am-InGaZnO$_{4}$, Zn atom (bonded to 4 O; 3.81 Å from the defect) at an O vacancy holding one H (charge +1; as H on metal; the missing O was bonded to 1 In and 3 Ga; nearest metals Ga at 2.0 Å, Ga at 2.3 Å, Ga at 2.4 Å, In at 2.5 Å and Ga at 3.7 Å)
functional: r²SCAN
remark: not checked against measurements; a learned potential made the glass; without the cell's charged background, about 0.2 eV higher per unit of positive charge; with the core hole its sign may differ
initial-state Zn 1s binding-energy shift (relative to its element's mean in the defect-free film): 0.04 eV
initial-state Zn 1s binding-energy shift (relative to the same atom without the defect): 0.00 eV

amorphous In-Zn mixed oxide with a molar In-to-Zn ratio of 1:3, Zn atom (bonded to 4 O; 2.92 Å from the defect) at interstitial H (charge +1; as a hydroxyl; nearest metals Zn at 2.5 Å, In at 2.6 Å, Zn at 2.6 Å, Zn at 2.6 Å and Zn at 2.6 Å)
functional: r²SCAN
remark: not checked against measurements; a learned potential made the glass; without the cell's charged background, about 0.2 eV higher per unit of positive charge; with the core hole its sign may differ
initial-state Zn 1s binding-energy shift (relative to its element's mean in the defect-free film): 0.05 eV
initial-state Zn 1s binding-energy shift (relative to the same atom without the defect): -0.03 eV

amorphous In-Ga-Zn oxide (In:Ga:Zn = 1:1:4), Zn atom (neighbours O at 1.95, 1.96 and 1.98 Å; H at 1.70 Å; nearest metal Zn at 2.86 Å; 1.7 Å from the defect) at an O vacancy holding one H (charge +1; as H on metal; the missing O was bonded to 4 Zn; nearest metals Zn at 1.9 Å, Zn at 2.1 Å, Zn at 2.4 Å, Zn at 2.8 Å and Zn at 2.9 Å)
functional: r²SCAN
remark: not checked against measurements; a learned potential made the glass; without the cell's charged background, about 0.2 eV higher per unit of positive charge; with the core hole its sign may differ
initial-state Zn 1s binding-energy shift (relative to its element's mean in the defect-free film): 0.55 eV
initial-state Zn 1s binding-energy shift (relative to the same atom without the defect): 0.74 eV

amorphous indium gallium zinc oxide with an atomic ratio of In:Ga:Zn = 5:1:6, Zn atom (bonded to 3 O and 1 H; to 4 O without the defect; 1.72 Å from the defect) at interstitial H (charge -1; as H on metal; nearest metals Zn at 1.7 Å, Zn at 1.7 Å, Ga at 2.8 Å, Zn at 3.0 Å and In at 3.1 Å)
functional: r²SCAN
remark: not checked against measurements; a learned potential made the glass; usually not the lowest form at this charge; without the cell's charged background, about 0.2 eV higher per unit of positive charge; with the core hole its sign may differ
initial-state Zn 1s binding-energy shift (relative to its element's mean in the defect-free film): 0.32 eV
initial-state Zn 1s binding-energy shift (relative to the same atom without the defect): 0.34 eV

amorphous indium gallium zinc oxide with an atomic ratio of In:Ga:Zn = 2:1:2, Zn atom (neighbours O at 1.88, 1.92, 2.07 and 2.17 Å; nearest metal In at 2.89 Å), undefected host, quenched structure no. 1
functional: r²SCAN
remark: not checked against measurements; a learned potential made the glass
initial-state Zn 1s binding-energy shift (relative to its element's mean in the defect-free film): 0.04 eV